Computed values

compound & case & functional & remark & C 1s CLS referenced to C bonded to 3 H and C in the free SiH2(NEt2)2 molecule [eV] \\
\hline
hydroxyl-covered m-HfO$_2$($\bar{1}$11) with terminal OH at 2.3/nm², bridging OH at 2.3/nm² and H$_2$O at 2.3/nm² & C atom (in C4H12NSi; bonded to 3 H and C; one of 2 alike) of the adsorbed product of the step O-H* + SiH2(NEt2)2 → O-SiH2(NEt2)* + HNEt2, coverage 0.76 per nm² & HSE06 ΔSCF on r2SCAN+rVV10 geometries & not checked against measurements; the product may have lower forms & -0.41 \\